Simulation summary

crystal & case & functional & remark & result \\
\hline
near-interfacial As vacancy in the HfO2/GaAs(001) heterostructure (Ga-terminated substrate) & 1.8 Å deep in GaAs, measured from interface 1 (upper cation-terminated (001) face of GaAs against HfO2), 4 Ga neighbours & TASK & one site in one model; one charge is only metastable; the defect moves or rebonds away from this site; includes a wider rearrangement of the stack; not converged with the cell's size; the same calculation in HSE06 missed its lab check & E(-2/-3) − EV, with EV of GaAs -0.10 eV \\
Ga on As's site near the interface of Al2O3 on As-terminated GaAs(001) & 1.5 Å into the GaAs from interface 2, the lower As-terminated (001) face of GaAs against Al2O3, at a site bonded to 1 Al + 1 As + 2 Ga & TASK & one site in one model; includes a wider rearrangement of the stack; the same calculation in HSE06 missed its lab check & E(0/-1) − EV, with EV of GaAs 0.27 eV \\